Calculated properties

- ferric antimonate (Cmmm): r2SCAN+U shear modulus 103 GPa, tensile modulus 265 GPa
- Ca2LaN2 (R-3m): r2SCAN meta-GGA shear modulus 17 GPa, tensile modulus 46 GPa